Calculated properties

formula & symmetry & case & theory & remark & result \\
\hline
PbSi$_{4}$C$_{5}$ & #160 & - & PET-MAD-S 1.6 (machine-learned potential) & - & bulk modulus B 177 GPa \\
Bi3SbTe6 & - & sheet, +1.2% biaxial strain in its plane & HSE06 & - & E$_{vac}$ − E$_{CBM}$ 4.42 eV \\
Cs$_{2}$AgF$_{4}$ & #139 & - & optB88-vdW & doubtful: it includes the strain energy of another functional's geometry & formation enthalpy -2.44 eV/atom \\
HfSn$_{3}$O$_{8}$ & #47 & at 3 GPa & PBE & - & calculated minimum direct band gap 1.090 eV \\
CdSn$_{3}$O$_{4}$ & - & nanosheet, on the lattice of MgSn3O4 & r2SCAN & doubtful & E$_{vac}$ − E$_{CBM}$ 4.13 eV \\
VPtS$_{2}$Se$_{2}$ & #6 & - & PBE+D3(BJ) & - & calculated density 6.926 g cm⁻³; mean distance to the closest neighbouring atom 2.378 angstrom; a 5.526 angstrom; b-axis length 3.500 angstrom; c lattice constant 5.804 angstrom; ∠(a, c) of the conventional cell 90.82 degrees \\
Pd2InAl3 & Fmm2 & - & MACE-MPA-0 (machine-learned potential) & - & formation enthalpy -0.49 eV/atom \\
Li$_{3}$FeP$_{2}$O$_{8}$ & #11 & - & PBE+U & - & largest atomic spin magnetic moment 4.330 Bohr magnetons \\
Rb$_{2}$CaH$_{2}$Cl$_{2}$ & #123 & - & PBE+D3(BJ) & without LO-TO splitting & highest phonon wavenumber at q = 0 (without LO–TO splitting) 1038 cm^-1 \\
Ti$_{3}$Co$_{3}$Ge$_{2}$Si & #174 & +1% biaxial strain in the (0001) plane & PBE & - & DOS within ~0.2 eV of E$_{F}$ 0.835 states/eV per atom; E(ε) − E(0) 2.247 meV per atom; mean biaxial stress (tension positive) 2.457 GPa \\
CaMnSSe & #8 & - & PBE & - & total magnetic moment per atom 0.00 μB/atom \\
Y$_{2}$FeAl$_{3}$ & #166 & - & optB88-vdW & - & calculated band gap 0.00 eV \\